{"compound": "TbRu2Ge2(101) slab", "space_group": "No. 139", "system": "outermost layer a half-occupied layer of Tb, subsurface Ru", "method": "r2SCAN", "E_surf [J m-2]": 2.1}
{"compound": "Sn6SiO8(110) slab", "space_group": "No. 216", "system": "outermost layer 2 Sn, subsurface O", "method": "r2SCAN", "E_surf [J m-2]": 0.4}
{"compound": "Sr5In2Bi6(100) slab", "space_group": "No. 55", "system": "outermost layer Bi (out of SrBi), subsurface Sr (out of SrBi2), In, Sr, Bi, SrBi, 2 Bi (out of SrBi2), Sr (out of SrBi) and In", "method": "r2SCAN+rVV10", "E_surf [J m-2]": 0.6}
{"compound": "Sr3In2O6", "space_group": "I4/mmm", "system": "(103) surface, ending in Sr over 2 O", "method": "r2SCAN", "E_surf [J m-2]": 1.0}
{"compound": "BaV2(P2O7)2", "space_group": "P-1", "system": "(01-1) surface, ending in O (out of VO) over V (out of VO) and O", "method": "r2SCAN+U", "E_surf [J m-2]": 0.8}
{"compound": "Ba4WN4Cl2(100) slab", "space_group": "No. 11", "system": "outermost layer a half-occupied layer of Ba, subsurface N", "method": "r2SCAN+rVV10", "E_surf [J m-2]": 0.6}
{"compound": "ErFe2Ge2", "space_group": "I4/mmm", "system": "(101) surface, ending in half a plane of Er over Fe", "method": "r2SCAN", "E_surf [J m-2]": 1.7}
{"compound": "L21 Ni2NbAl(100) slab", "system": "outermost layer a half-occupied layer of Ni, subsurface NbAl", "method": "r2SCAN", "E_surf [J m-2]": 2.7}
{"compound": "Ba3Ga2N4", "space_group": "Pnna", "system": "(001) surface, ending in 3 Ba over 2 N", "method": "r2SCAN", "E_surf [J m-2]": 0.7}
{"compound": "Zr6O2N(011) slab", "space_group": "No. 58", "system": "outermost layer Zr2O, subsurface Zr2N", "method": "r2SCAN", "E_surf [J m-2]": 1.7}
{"compound": "B20 rhodium silicide(100) slab", "system": "outermost layer RhSi, subsurface RhSi", "method": "r2SCAN", "E_surf [J m-2]": 1.5}
{"compound": "C12H12Cl4Cu2N6(001) slab", "space_group": "No. 15", "system": "outermost layer H, subsurface CH, H (out of CuH), C (out of C2H), C, Cl, N, C (out of CCl), CH (out of C2H), Cu (out of CuH), C and NH2Cl", "method": "r2SCAN+rVV10", "E_surf [J m-2]": 0.3}